DFT results

r2SCAN+U predicts that RhVO4 [Cc] (no spin) has a density ρ of 5.84 g/cc.
r²SCAN predicts that TlInS2 [R-3m] (remark: without LO-TO splitting) has a top zone-centre optical mode of 279 cm-1.
r2SCAN with independent particles and HSE06's gap, at long wavelengths predicts that trigonal CaSi₂Se₂ [P3̄m1, trigonal] has a long-wavelength birefringence in the independent-particle approximation of 0.080 and a long-wavelength refractive index (IPA) of 2.70.
r2SCAN+rVV10 gives monoclinic NaGeNbO₅ [P2₁/c, monoclinic] a density ρ of 4.40 g/cc, a decomposition energy (negative if stable) of 12 meV/atom and a crystal binding energy relative to isolated atoms of 5.72 eV per atom.
r²SCAN gives trigonal Sc₃Zr₄Tc₁₆Zn [P3m1, trigonal] (spin-orbit: if heavy) a logarithmic moment ω_log of the Eliashberg spectral function at the r2SCAN level, after any spin-orbit correction of 15.0 meV, a clean-limit London penetration depth (r2SCAN, with any spin-orbit correction) of 95 nm, a clean-limit coherence length (r2SCAN, with any SOC correction) of 7 nm, a r2SCAN Fermi-surface spread of the superconducting gap Δk, including any spin-orbit correction of 25 % and an electron–phonon coupling constant times mean square phonon energy (r2SCAN, including any spin–orbit correction) of 419 meV².
r²SCAN predicts that rhombohedral Ti₃Be₂C₄ [R3̄m, rhombohedral] has a cell volume per atom of 9.0 A^3/atom.
r²SCAN predicts that tetragonal Mg₂RhPdIn₂ [P4̄m2, tetragonal] has a bulk modulus B0 of 88 GPa.
strained cells' stresses (r2SCAN+rVV10) gives tetragonal CuZnAuSiTe₄ [I4̄, tetragonal] (temperature: 600, bands: hse06, carriers: electrons, doping: 19) a P-wave modulus M as provided to AMSET of 90 GPa.
r²SCAN predicts that triclinic Cu₉Be₄AuSi₄B₂S₂₀ [P1, triclinic] has an elastic shear modulus of 48 GPa and an elastic modulus (E) of 123 GPa.
HSE gives triclinic LaNb₇O₁₉ [P1, triclinic] a calculated lowest direct bandgap of 4.19 eV, a density ρ of 4.96 g/cc and a decomposition energy (negative if stable) of 18 meV/atom.
r²SCAN predicts that hexagonal Re₃Ru₄Pt [P6̄m2, hexagonal] has an enthalpy of formation of -0.13 eV per atom.
r²SCAN gives hexagonal ScRu₃B₂ [P6/mmm, hexagonal] a magnetization M of 0.00 μ_B/atom.
r²SCAN predicts that tetragonal Pa₂BeB₁₀ [P4/mmm, tetragonal] has a magnetization M of 0.00 μ_B/atom.
r²SCAN predicts that Ba4Sn [P4/nbm] has a cell volume per atom of 56.8 A^3/atom.
HSE06 with spin-orbit coupling where it matters, at 300 K predicts that rhombohedral CdIn₃AsSe₄ [R3m, rhombohedral] (carriers: electrons) has a HSE06 electron DOS mass of 0.16 m_0.
r²SCAN predicts that orthorhombic MgBeTe₂(010) [Pna2₁, orthorhombic] has a surface energy of 0.33 J/m².
AMSET without the carriers' screening of phonons (r2SCAN's bands fitted to HSE06's, with spin-orbit coupling) predicts that MgHgSn2P4 [I-4] has a μh (AMSET, 600 K) of 36 cm2/V·s, a peak thermoelectric power factor (PF) for holes calculated with AMSET at 600 K of 35.3 μW/(cm K²), a p-type Seebeck coefficient S (10¹⁹ cm⁻³, 600 K, AMSET) of 440 uV/K, a peak p-type ZT at 600 K with an assumed lattice thermal conductivity of 1.02, a μh (AMSET, 600 K, second-best axis) of 35 cm2/V·s and an intrinsic hole–polar-phonon scattering rate at 600 K of 72.1 per ps.
r²SCAN gives tetragonal PbLa₂ZnS₅ [I4/mcm, tetragonal] a calculated energy band gap of 1.86 eV.
GGA-PBEsol predicts that tetragonal HfZnGa₂ [I4/mmm, tetragonal] has an elastic shear modulus of 64 GPa and an elastic modulus (E) of 161 GPa.
r²SCAN predicts that tetragonal CdTe₂ [P4̄2₁m, tetragonal] (carriers: holes, per-atom: 0.1) has an EPC constant λ at a p-type doping level of 0.1 holes/atom (r2SCAN) of 0.82 and a r2SCAN logarithmically averaged phonon energy ħω_log at a doping of 0.1 holes per atom of 4.9 meV.
r²SCAN gives SrLa3Mn4Sn4 [P4/nmm] an enthalpy of formation of -0.58 eV per atom.
Boltzmann equation in PET-MAD, on a structure that the potential relaxed and DFT didn't predicts that orthorhombic sodium cuprate(III) (NaCuO₂) [Cmcm, orthorhombic] (temperature: 300) has a Tr(κL)/3 at 300 K (BTE, ML interatomic potential) of 9.02 W/(m K), a largest principal value of the lattice thermal conductivity tensor at 300 K (machine learning interatomic potential, phonon BTE) of 18.37 W/(m K), a lowest principal lattice thermal conductivity (LTC) at 300 K from a phonon BTE calculation with a machine learning potential (MLP) of 4.09 W/(m K), a max/min LTC anisotropy at 300 K (MLIP-BTE) of 4.49, a MLIP-BTE average κ_lat at 300 K with no isotope scattering of 9.10 W/(m K) and an average phonon linewidth as a percentage of frequency at 300 K from a BTE calculation with a machine learning potential (MLP) of 2.38 %.
r²SCAN gives sulvanite-type copper tantalum telluride a density ρ of 6.91 g/cc, a decomposition energy (negative if stable) of -91 meV/atom and a crystal binding energy relative to isolated atoms of 3.92 eV per atom.
r2SCAN+rVV10 gives rhombohedral Bi₄Te₃S₃ [R3m, rhombohedral] an elastic shear modulus of 20 GPa and an elastic modulus (E) of 49 GPa.
Boltzmann equation in PET-MAD, on a structure that the potential relaxed and DFT didn't gives rhombohedral BaMg₂V₂O₈ [R3̄, rhombohedral] (temperature: 300) an off-diagonal fraction κOD/κL at 300 K (phonon Boltzmann transport, MLFF) of 12.82 %, a four-phonon scattering rate normalized to the total rate for heat-carrying phonons at 300 K (BTE with MLP force constants) of 8.6 %, a κ-weighted median phonon MFP (MLIP, BTE, 300 K) of 8.1 nm, a BTE-calculated a-axis lattice thermal conductivity κL at T = 300 K using a machine learning potential (MLP) of 4.02 W/(m K), a lattice contribution to the thermal conductivity along b at 300 K (Boltzmann transport, ML interatomic potential) of 4.02 W/(m K) and a c-axis lattice thermal conductivity at 300 K from the Boltzmann transport equation with a machine-learned potential of 1.92 W/(m K).
r²SCAN predicts that rhombohedral Hf₂In₈C [R3̄m, rhombohedral] has a density ρ of 8.44 g/cc, a crystal binding energy relative to isolated atoms of 3.86 eV per atom and a D(EF) of 0.38 per eV per atom.
HSE gives cubic tungsten trioxide (WO₃) [I23, cubic] a calculated energy band gap of 2.96 eV. In the lab, WO3 (P21/c) shows a band gap of 2.8 eV (approximate).
HSE gives monoclinic MgBe₅N₄ [P2/m, monoclinic] a cell volume per atom of 7.1 A^3/atom.
r²SCAN predicts that rhombohedral CuNbO₃ [R3c, rhombohedral] has a density ρ of 6.12 g/cc, a decomposition energy (negative if stable) of 79 meV/atom and a crystal binding energy relative to isolated atoms of 5.87 eV per atom.
PBEsol, with HSE06's band energies predicts that rhombohedral TlHoS₂ [R3̄m, rhombohedral] has an electron transport lifetime τtr of 9 fs, an electron mobility μe along the most favorable axis, from full electron–phonon matrix elements of 23 cm2/V·s, a magnitude of the Seebeck coefficient at an electron concentration of 10¹⁸ cm⁻³ in that model of 550 uV/K, an n-type density-of-states effective mass from HSE06 bands of 2.13 m_0, an in-plane (basal) mobility of electrons in a uniaxial crystal of 15 cm2/V·s and a weighted electron mobility μ(m*_DOS/me)^(3/2) of 53 cm2/V·s.
r2SCAN+rVV10 gives rhombohedral In₃BrCl₃(0001) [R3c, rhombohedral] (remark: perhaps lowered by a distortion) a surface energy of 0.18 J/m².
r²SCAN gives rhombohedral Ca₇O₆S [R3̄, rhombohedral] a density ρ of 3.21 g/cc, a decomposition energy (negative if stable) of 95 meV/atom and a crystal binding energy relative to isolated atoms of 5.49 eV per atom.